According to r²SCAN, Na2Ti3O7 in P2_1/m has a mass density of 3.46 g/cm³, an energy relative to competing phases of 8 meV atom⁻¹ and a cohesion energy of 6.03 eV per atom. Experimentally, it has a density of 3.425 g/cm³ (298 K). According to r²SCAN+rVV10, Mg2BiI in P-3m1 has a formation energy from the elements of -0.60 eV per atom. At the HSE06 level, dolomite-type CaSn(BO3)2 shows a theoretical direct gap Eg^dir of 6.29 eV, a theoretical band gap with SOC of 5.91 eV, a mass density of 4.15 g/cm³ and an energy relative to competing phases of -13 meV atom⁻¹. Measurements on it find a density of 4.2 g/cm³ (nordenskiöldine). According to r²SCAN, RbSrBr3 in R-3c has a mass density of 3.43 g/cm³ and a cohesion energy of 3.55 eV per atom. At the PBE level, β-RbCrCl3 shows a formation energy from the elements of -1.42 eV per atom. At the PBE level, Li2Pt in P6/mmm shows a formation energy from the elements of -0.54 eV per atom. According to HSE06, CsNF6 in R-3m has a theoretical energy gap of 4.54 eV. According to r²SCAN, MgZrRuIn in F-43m has a cell volume per atom of 18.1 Å³/atom.